subsurface interstitial H under the Mo/Si-terminated tetragonal MoSi2(110) surface, the most weakly bound atom of an adsorbed layer of 9.3 H atoms/nm² (5 per cell), with the others left on the surface, most stable site up to 2.15 Å deep by r²SCAN+rVV10 on rescaled rev-vdW-DF2 geometries (remark: the same calculation in rev-vdW-DF2 missed its lab check on pure metals; reference state: metastable, as a structure with two adatoms bonded lies lower) -> energy relative to the adsorbed state H* 1.15 eV
interstitial H beneath the TiN(100) surface, H: 1.4 at./nm², strongest-binding site 2.15–4.3 Å deep by r²SCAN+rVV10 on rescaled rev-vdW-DF2 geometries (remark: the same calculation in rev-vdW-DF2 missed its lab check on pure metals; reference state: run without spin, though it may be magnetic) -> energy relative to the adsorbed state H* 2.25 eV